InGaAl2O6 (R3, no. 146) | DFT (PBEsol) | bulk modulus: 179 GPa